Simulation summary

Within r2SCAN, Sr₄AgAuN₂ (Amm2, No. 38) is found to have a solar absorptance of an opaque sample of 59 %, a visible light transmission (VLT) through a 10 nm film of 39 %, a width of the photon-energy range with hyperbolic dispersion of 0.30 eV and an interband ε2 averaged over 800–2500 nm of 7.4. WGeAs (C2/m, No. 12) was studied in r2SCAN, where its solar absorptance of an opaque sample equals 54 %, its visible light transmission (VLT) through a 10 nm film equals 23 %, its width of the photon-energy range with hyperbolic dispersion equals 0.00 eV and its interband ε2 averaged over 800–2500 nm equals 15. Within r²SCAN+rVV10, Na3Cl (P4/mmm) is found to have a solar absorptance of an opaque sample of 26 %, a visible light transmission (VLT) through a 10 nm film of 68 %, a width of the photon-energy range with hyperbolic dispersion of 0.76 eV and an interband ε2 averaged over 800–2500 nm of 3.3. Cu₂O (Imma, No. 74) was studied in r2SCAN, where its solar absorptance of an opaque sample equals 70 %, its visible light transmission (VLT) through a 10 nm film equals 52 %, its width of the photon-energy range with hyperbolic dispersion equals 0.00 eV and its interband ε2 averaged over 800–2500 nm equals 3.5.